Compound  Space group  Case  Theory  Remark  Result  measured
antifluorite diiridium phosphide  -  (1 1 1) facet, 16.1 Å film  RPBE  -  E<sub>vac</sub> − E<sub>F</sub> 4.20 eV  -
Na<sub>4</sub>Au<sub>2</sub>CSe  Amm2  P<sub>Se</sub> center, 1 in 4  PBEsol  doubtful  electronic DOS in a window of about ±0.4 eV centered on the Fermi energy 0.157 states/eV per atom  -
SnGe  Pmma  (1 0 0) facet, 4.3 Å film, hydrogen-capped  LDA  -  VBM depth below vacuum 4.99 eV  -
WSn<sub>2</sub>  P6<sub>2</sub>22  -  PBE  -  volume per atom 19.9 Å³/atom  -
SnHf<sub>2</sub>Se<sub>6</sub>  -  two-dimensional structure  PBE  -  E<sub>form</sub> -1.00 eV/atom  -
TiGeO<sub>4</sub>  Cmmm  N<sub>O</sub> center (next to 2 Ge and 1 Ti), 6.25% N  r2SCAN  -  total spin moment m<sub>s</sub> of the cell 1 Bohr magnetons  -
YSc<sub>2</sub>AlN<sub>4</sub>  P2/m  neutral Vac<sub>Al</sub> center, 32-atom cell  LDA  -  calculated largest E<sub>g</sub> near the Fermi energy 0.378 eV; calculated energy gap between occupied and unoccupied states 0.000 eV  -
HfZrTiSiO<sub>8</sub>  P2  -  PBEsol  -  electron effective mass m* 1.03 m₀  -
ilmenite-type magnesium metasilicate  -  (10-11) facet, 7.9 Å film  PBE0@PBE  -  VBM depth below vacuum 7.29 eV  -
SiSn  P63mc  (10-10) surface, 11.1 Å film, hydrogen-capped  HSE06@PBE  -  VBM depth below vacuum 4.80 eV  -
WSiC<sub>2</sub>  R3m  neutral Si<sub>C</sub> center (4-fold site), 28-atom cell  r2SCAN  -  average outward displacement of the defect's nearest neighbors 0.344 angstrom; largest atomic shift in the host crystal 0.685 angstrom  -
hexagonal zinc telluride  P6<sub>3</sub>mc  -  MACE-MPA-0 (machine-learned potential)  -  E<sub>form</sub> -0.50 eV/atom  ZnTe (zincblende (B3), F-43m): formation enthalpy -120 kJ/mol (298 K)
In<sub>3</sub>NAs<sub>2</sub>  P3m1  (11-20) facet, 6.0 Å film  r2SCAN+D3(BJ)  -  electron affinity (EA) 4.49 eV  -
PbZnO2  P4mm  sheet, 3 layers  r2SCAN+rVV10  -  hole effective mass (harmonic mean over directions) 0.546 m₀  -
hexagonal Laves phase TaCr<sub>2</sub>  -  (10-10) facet, 8.4 Å film  PBEsol  doubtful  electronic DOS in a window of about ±0.2 eV centered on the Fermi energy 1.259 states/eV per atom  -
tin(II) oxide  Pmn2<sub>1</sub>  two-dimensional structure, 1 layer  rev-vdW-DF2  -  electron affinity (EA) 3.03 eV  SnO (P4/nmm): electron affinity 3.8 eV (printed film about 4 nm thick, UPS)
Zn4SSeTe2  Cm  -  SevenNet-l3i5 (machine-learned potential)  -  volume per atom 25.5 Å³/atom  -
Rb<sub>5</sub>CuSe<sub>3</sub>  P31m  Sb<sub>Se</sub> center, 1 in 9  PBE  -  calculated energy gap between occupied and unoccupied states 0.155 eV  -
Li<sub>5</sub>Sn<sub>2</sub>  R-3m  -  SCAN  doubtful: it includes the strain energy of another functional's geometry  E<sub>form</sub> -0.44 eV/atom  formation enthalpy -282 kJ/mol (δ)
Cu2Sb  P4/nmm  -  WC  -  electronic DOS in a window of about ±0.2 eV centered on the Fermi energy 0.310 states/eV per atom  -
Mg2LaTaO6  R-3  (11-20) surface, 11.1 Å film  PBEsol  -  mean nearest-neighbor separation 2.006 angstrom; film thickness measured between the outermost atomic centers 9.718 angstrom; separation of the closest pair of atoms 1.854 angstrom  -
PtSeTe  P3m1  neutral Se<sub>Te</sub> center, 27-atom cell, from the pure elements  r2SCAN+D3(BJ)  -  formation energy 0.04 eV  -
HfZr<sub>2</sub>Ni<sub>3</sub>Al<sub>3</sub>  Amm2  (0 1 0) facet, 17.7 Å film  PBEsol  -  E<sub>vac</sub> − E<sub>F</sub> 3.78 eV  -
Ga<sub>2</sub>SbBi  R3m  -  PBE  doubtful  electronic DOS in a window of about ±0.4 eV centered on the Fermi energy 0.091 states/eV per atom  -